DFT results

r²SCAN gives Cs2TiI6 in Fm-3m a magnetic moment of 0.00 μB/atom.